Simulation summary

When substitutional cadmium in Si-I (net spin 3 μB at charge +1 and 2 μB at charge 0) is calculated with HISS (remark: the spin is unsure; such values missed their lab check), the ΔE_rel at q = +1, initial geometry q = 0 is 0.16 eV, the electron–phonon coupling strength (Huang–Rhys factor) in charge state +1, from the geometry of charge state 0 is 6.8, the energy of the effective phonon mode at charge +1, 1D configuration coordinate for the +1/0 transition is 23 meV, the ΔE_rel at q = 0, initial geometry q = +1 is 0.16 eV, the electron–phonon coupling strength (Huang–Rhys factor) in charge state 0, from the geometry of charge state +1 is 6.4 and the energy of the effective phonon mode at charge 0, 1D configuration coordinate for the +1/0 transition is 25 meV. We ran r2SCAN meta-GGA on nitrogen substituting for oxygen together with added hydrogen near the amorphous SiO2/amorphous InGaZnO4 interface (3.0 Å into the amorphous InGaZnO4 from interface 1) (remark: one site in one model; a metastable level in HSE06; the glass itself may hold the carrier; the passivant doesn't stay bonded at the defect; includes a wider rearrangement of the stack; the same calculation in HSE06 missed its lab check) and found that its trap energy ET − EV for the +2/+1 transition, with respect to the a-InGaZnO4 valence band is 0.88 eV. When a Ga vacancy near the interface of pseudomorphic Al0.5Ga0.5N on GaN(0001) (3.5 Å into the Al0.5Ga0.5N from interface 2, the N face, (000-1), of GaN against Al0.5Ga0.5N, at a site bonded to 4 N) is calculated with HSE06 hybrid DFT (remark: one site in one model; a metastable level; the defect moves or rebonds away from this site; this method missed its lab check), the thermodynamic charge transition level ε(+3/+2) referenced to the GaN valence band maximum is 0.86 eV, the (+3/+2) charge transition level below the CBM of GaN is 2.35 eV, the thermodynamic charge transition level ε(+3/+2) referenced to the Al0.5Ga0.5N valence band maximum is 1.27 eV and the (+3/+2) charge transition level below the CBM of Al0.5Ga0.5N is 2.88 eV. We ran DD-r2SCAN on substitutional molybdenum on the titanium site in rutile (TiO2) (net spin 1 μB at charge +1 and 2 μB at charge 0) (remark: depends on the cell's size; from an extrapolated curve; such barriers missed their lab check, and real ones can be far lower) and found that its classical e⁻ capture barrier (CCD curve crossing, q_initial = +1) is 0.01 eV. When interstitial O in amorphous InGaZnO4 of low density (5.53 g/cm³) (at a site where it rests at charge 0 as a peroxide ion, with O bonded to Zn at 2.06 Å, Ga at 2.28 Å, In at 2.38 Å, and O bonded to Zn at 2.01 Å, In at 2.19 Å) is calculated with HSE06 hybrid DFT (remark: a learned potential made the glass; not checked against measurements, and a related check on crystals missed; a single hole may be bound too weakly; one site in one model), the effective U parameter (correlation energy) is -0.10 eV. We ran HISS on O vacancy with added N near the amorphous HfO2/amorphous In3GaZn2O8 interface (0.5 Å into the amorphous In3GaZn2O8 from interface 1) (remark: one site in one model; a metastable level in HSE06; the defect moves or rebonds away from this site; includes a wider rearrangement of the stack; the same calculation in HSE06 missed its lab check) and found that its trap energy ET − EV for the +3/+2 transition, with respect to the a-In3GaZn2O8 valence band is 1.94 eV. When an O atom (bonded to 4 In; 3.05 Å from the defect) at interstitial H (charge -1; as a hydroxyl; nearest metals In at 2.6 Å, In at 2.6 Å, Ga at 2.8 Å, Ga at 2.9 Å and In at 2.9 Å) in amorphous InGaO_x (In/Ga = 2/1) is calculated with r2SCAN meta-GGA (remark: not checked against measurements; a learned potential made the glass; it may ionize in a larger cell; metals trap two of the electrons, and in HSE06 such forms are almost never as stable as charge +1; includes a lasting rearrangement of the glass; without the cell's charged background, about 0.2 eV higher per unit of positive charge; with the core hole its sign may differ), the initial-state chemical shift of the O 1s binding energy from its mean in the defect-free film is 0.09 eV and the initial-state O 1s core-level binding energy shift relative to the same atom in the defect-free structure is -0.07 eV. We ran r2SCAN+rVV10 on a Cl atom (bonded to 4 Cu of the surface) of reacted Si2Cl6 (split into Cl5Si2 (on Cu) and Cl (on Cu)) on bare Cu(100) (coverage 0.99 per nm²) (remark: other products may be lower) and found that its min. Cl-Cu bond length (to surface) is 2.44 angstrom, its longest Cl–Cu(surf) bond length is 2.49 angstrom and its height above the topmost non-hydrogen atom of the adsorbate-free surface is 1.7 angstrom. We ran PBEsol on rescaled r2SCAN geometries on chlorine in an interstitial position in Al1 N2 Ti1 [I4_1/amd, no. 141] (another low site, Cl takes a site of N and pushes that atom out, Cl next to 3 Al and 3 Ti and 5 N, host N displaced off the lattice sites, 0.24 Å from the nearest ideal N site) (remark: not checked against measurements; the small cell strains the interstitial, raising its energy) and found that its energy relative to r2SCAN's most stable site (Cl next to 3 Al, 3 Ti and 5 N, host N displaced off the lattice sites), without zero-point energy is 0.06 eV. When In on Ga's site next to Si on Ga's site in β-Ga2O3 [C2/m] (charge +1, on the Ga site with 6 O at 1.94 to 2.07 Å and the Ga site with 4 O at 1.84 to 1.87 Å, atom: Si with 4 O at 1.64 to 1.66 Å, part of the defect) is calculated with r2SCAN meta-GGA, the ground-state Bader charge of Si is 3.21 e. We ran DD-PBE0 on HSE06 geometries on a pair made of substitutional scandium on the gallium site and substitutional lithium on the gallium site in wurtzite GaN [P6_3mc, no. 186] (charge -1, spin 1/2, about C1 symmetry, nucleus: Ga with 4 N at 1.93 to 1.95 Å, 1.94 Å from the atom with the most spin, the lower in isotropic coupling's size of 2 such) and found that its ⁶⁹Ga quadrupolar coupling constant CQ is 13.4 MHz and its local spin population from Voronoi analysis is -0.005 electrons. When the reaction CCOH* → CCO* + H* on Ir(100) is calculated with harmonic transition-state theory on r2SCAN+rVV10//rev-vdW-DF2 (remark: the same calculation in rev-vdW-DF2 missed its lab check on barriers), the log10 k_fwd (s⁻¹) at 200 °C is 2.9, the log10 k_fwd (s⁻¹) at 300 °C is 4.7, the log10 k_fwd (s⁻¹) at 400 °C is 6.0 and the log10(k_rev/s⁻¹) at 300 °C, per site at unit coverages is -1.4. When the gas-phase dissociative ionization e⁻ + NbF5(PMe3) → NbF4(PMe3) + F⁺ + 2 e⁻ is calculated with B2GP-PLYP-D3(BJ)//ωB97X-D3(BJ) (remark: not checked against measurements), the thermochemical threshold Eth(0 K) is 22.79 eV. When monoclinic (P21/c) HfO2 with Ag on 6.25% of the cation sites and compensating vacancies on 4.69% of the O sites (stress-free, one quasi-random Hf30Ag2O61 cell) is calculated with r2SCAN+rVV10, the mean Bader charge on Ag atoms is 0.62 e, the mean Bader charge on Hf atoms is 2.71 e and the mean Bader charge on O atoms is -1.35 e. When substitutional iridium on the zirconium site in baddeleyite (ZrO2) (net spin 1 μB at charge -2 and 0 μB at charge -3) is calculated with HISS + one-dimensional multiphonon theory with HSE06 coupling (remark: one charge is never the lowest (negative U); such values missed their lab check badly, and real capture can be far faster), the direct non-radiative multiphonon capture cross-section for electrons at 300 K, defect initially in charge state -2 is 1.3e-18 cm². When 2H-MoTe2 (P63/mmc) with Br on 1.56% of the Te sites (4.1×10²⁰ cm⁻³) (bulk layered crystal, periodic array of neutral dopants, at the undoped r2SCAN+rVV10 lattice, site symmetry 3m, no spin-orbit coupling) is calculated with LAK on r2SCAN+rVV10 geometries (remark: the same calculation in HSE06 missed its lab check; another form is close in energy, and other methods may prefer it), the optical effective mass for E ∥ c (pure host, rigid bands, equal electron count) is 0.569 m0 and the conductivity effective mass perpendicular to c (pristine host, rigid-band model, same electron density) is 0.587 m0. When vacancy-mediated manganese diffusion in Al3 Ni2 [P-3m1, no. 164] (on Ni's site, paired with a vacancy of Ni, rich limits set by the pure elements or spontaneous vacancies, ignoring other compounds) is calculated with optB86b-vdW on r2SCAN geometries (remark: the same calculation in r2SCAN missed its lab check; the whole cell distorts, so it may depend on the cell's size; diffusion in real samples may be far faster), the activation energy for diffusion including vacancy formation in the nickel-rich limit is 4.18 eV and the activation energy for diffusion including vacancy formation in the aluminum-rich limit is 2.64 eV. When the gas-phase dissociative ionization e⁻ + B(NH2)(NHtBu)2 → B(NHtBu)2⁺ + NH2 + 2 e⁻ is calculated with r2SCAN-D4//ωB97X-D3(BJ) (remark: not checked against measurements), the thermochemical threshold Eth(0 K) is 9.75 eV. We ran GGA-PBEsol on Nb_6 on Ru(0001) with 1 ML of H in fcc hollows (lowest form found, unreacted with the surface) (remark: the same calculation in r2SCAN+rVV10 missed its lab check; a larger cell may hold a lower, longer shape; rests on an intact structure that is metastable against reacting with the surface; the program warned about an electronic state; a cluster reacted with the surface in this method) and found that its Eb/n relative to isolated gas-phase atoms (positive = bound) is 6.45 eV. We ran r2SCAN meta-GGA on a pair made of the nitrogen self-interstitial and substitutional yttrium on the aluminum site in wurtzite AlN [P6_3mc, no. 186] (charge -3, atom: N with 5 Al at 2.00 to 2.02 Å, 1 Y at 2.13 Å and 3 N at 2.28 to 2.39 Å, part of the defect) and found that its ground-state Bader charge of N is -2.30 e and its Δq_Bader(N) relative to the pristine bulk is 0.10 e. When H elimination from adsorbed COH to adsorbed CO on Si-terminated ZrSi2(021) (lattice axes c < a < b) is calculated with RPBE//rev-vdW-DF2 (remark: not checked against measurements), the reaction energy with each species adsorbed separately is -0.88 eV. We ran DD-r2SCAN + one-dimensional multiphonon theory with HSE06 coupling on substitutional vanadium on the zinc site in zincite (ZnO) (net spin 0 μB at charge +3 and 1 μB at charge +2) (remark: other routes probably dominate; the repulsion is overstated; such values missed their lab check badly, and real capture can be far faster) and found that its direct non-radiative multiphonon capture cross-section for holes at 300 K, defect initially in charge state +2 is 3.6e-24 cm². We ran rev-vdW-DF2 on SiH2I2 adsorbed on the CO-precovered Si-terminated CoSi2(111) surface (3.6 CO/nm²) (1.12 nm² cell) (remark: this method missed its lab check on clean surfaces) and found that its Ead (negative = bound) is -0.59 eV and its change in adsorbate binding energy from the clean surface (positive = weakened, negative = strengthened) is -0.06 eV. When H_i near the SiO2/Si-strained Si0.75Ge0.25(110) interface (0.2 Å into the Si0.75Ge0.25 from interface 1, bonded to 1 Si at charge +1, bonded to 1 Si at charge -1, Fermi level at the VBM of Si0.75Ge0.25, against H2 molecules) is calculated with r2SCAN meta-GGA (remark: one site in one model; its rebonding leaves an atom further out short of a bond; its depth differs with its charge; not checked against measurements), the E^f (q = -1) is 1.50 eV.